Simulation summary

When C16H14N2O3 (space group P-1) is calculated with r2SCAN+rVV10, the avg. Bader charge (C) is 0.30 e, the avg. Bader charge (H) is 0.09 e, the avg. Bader charge (O) is -1.18 e and the avg. Bader charge (N) is -1.26 e.

We ran DFT (r2SCAN) on La₂MnPd₃Ge₄ (space group P4̄m2) and found that its avg. Bader charge (La) is 1.59 e, its avg. Bader charge (Mn) is 0.57 e, its avg. Bader charge (Pd) is -0.82 e and its avg. Bader charge (Ge) is -0.32 e.

We ran DFT (r2SCAN) on ZrTaMoIr (space group F4̄3m) and found that its avg. Bader charge (Zr) is 1.55 e, its avg. Bader charge (Ta) is 1.03 e, its avg. Bader charge (Mo) is -0.52 e and its avg. Bader charge (Ir) is -2.07 e.

When Sc₃CrS₆ (space group R3̄) is calculated with DFT (r2SCAN), the avg. Bader charge (Sc) is 1.87 e, the avg. Bader charge (Cr) is 1.44 e and the avg. Bader charge (S) is -1.18 e.

When Ca₂Pd₃Si₅ (space group Ibam) is calculated with DFT (r2SCAN), the avg. Bader charge (Ca) is 1.40 e, the avg. Bader charge (Pd) is -1.05 e and the avg. Bader charge (Si) is 0.07 e.

We ran r2SCAN+rVV10 on ordered ZnI₀.₅Cl₁.₅ (space group Pmm2) and found that its avg. Bader charge (Zn) is 1.09 e, its avg. Bader charge (I) is -0.38 e and its avg. Bader charge (Cl) is -0.60 e.

When AuHfN (space group I4/mmm) is calculated with DFT (r2SCAN), the avg. Bader charge (Au) is -0.60 e, the avg. Bader charge (Hf) is 2.33 e and the avg. Bader charge (N) is -1.73 e.

When Zr11Fe4Zn9 (space group Cmmm) is calculated with DFT (r2SCAN), the avg. Bader charge (Zr) is 1.21 e, the avg. Bader charge (Fe) is -1.27 e and the avg. Bader charge (Zn) is -0.91 e.

We ran DFT (r2SCAN) on U₆Mn (space group I4/mcm) and found that its avg. Bader charge (U) is 0.11 e and its avg. Bader charge (Mn) is -0.66 e.

When Zn3CoO4 (space group Pmn21) is calculated with r2SCAN+U, the avg. Bader charge (Zn) is 1.28 e, the avg. Bader charge (Co) is 1.32 e and the avg. Bader charge (O) is -1.29 e.

We ran DFT (r2SCAN) on CoIr (space group P2/m) and found that its avg. Bader charge (Co) is 0.45 e and its avg. Bader charge (Ir) is -0.45 e.

When HfRu₃B (space group Pm3̄m) is calculated with DFT (r2SCAN), the avg. Bader charge (Hf) is 1.79 e, the avg. Bader charge (Ru) is -0.51 e and the avg. Bader charge (B) is -0.26 e.